Simulation summary

* Y₂ZnTe₄ [Pnma, orthorhombic]: HSE mean atomic volume 33.9 Å3/atom